First-principles data

* LaO4Sr (010) (Cm, no. 8), 8.1 Å slab: HSE06 hybrid DFT (remark: doubtful) conduction band minimum below the vacuum level 4.76 eV